Calculated properties

Ac3NpP2N8 (P-3m1), 237Np Mössbauer spectrum; r²SCAN; δ(Np) relative to NpAl2: -33 mm/s
Ba2PtNpO6 (C2/m, no. 12), 237Np nuclear gamma resonance (NGR) spectrum; r²SCAN; δ(Np) relative to NpAl2: -57 mm/s
NpMo2O6 (P42/mnm), 237Np Mössbauer spectrum; r²SCAN; δ(Np) relative to NpAl2: -21 mm/s
TlBe2NpCl8 (R-3, no. 148), 237Np nuclear gamma resonance (NGR) spectrum; r²SCAN; δ(Np) relative to NpAl2: 31 mm/s
Ca3Np2PuN6 (C2/m, no. 12), 237Np nuclear gamma resonance (NGR) spectrum; r²SCAN; δ(Np) relative to NpAl2: -15 mm/s
RbRhNpSe3 (P21/m, no. 11), 237Np nuclear gamma resonance (NGR) spectrum; r2SCAN+rVV10; δ(Np) relative to NpAl2: 12 mm/s
NpMn2Si2 (I4/mmm), 237Np Mössbauer spectrum; r²SCAN; δ(Np) relative to NpAl2: 10 mm/s
Rb2NpPuSe4 (P2/m), 237Np Mössbauer spectrum; r2SCAN+rVV10; δ(Np) relative to NpAl2: 23 mm/s
K2CaNpSe4 (P2/m, no. 10), 237Np nuclear gamma resonance (NGR) spectrum; r2SCAN+rVV10; δ(Np) relative to NpAl2: 0.00 mm/s
NpZr2F11 (Ibam, no. 72), 237Np nuclear gamma resonance (NGR) spectrum; r²SCAN; δ(Np) relative to NpAl2: 38 mm/s
Li3Ce2NpS6 (C2/m), 237Np Mössbauer spectrum; r²SCAN; δ(Np) relative to NpAl2: 20 mm/s
TlPbNpBr6 (P-31c, no. 163), 237Np nuclear gamma resonance (NGR) spectrum; r²SCAN; δ(Np) relative to NpAl2: 29 mm/s
NaAuNpSe3 (Cmcm, no. 63), 237Np nuclear gamma resonance (NGR) spectrum; r2SCAN+rVV10; δ(Np) relative to NpAl2: 6 mm/s
Y3NpPu2N6 (C2/m, no. 12), 237Np nuclear gamma resonance (NGR) spectrum; r²SCAN; δ(Np) relative to NpAl2: -5 mm/s
Ba2CaNpS6 (P21/c), 237Np Mössbauer spectrum; r2SCAN+rVV10; δ(Np) relative to NpAl2: -37 mm/s
Rb4PaNp3S8 (R-3m, no. 166), 237Np nuclear gamma resonance (NGR) spectrum; r2SCAN+rVV10; δ(Np) relative to NpAl2: 22 mm/s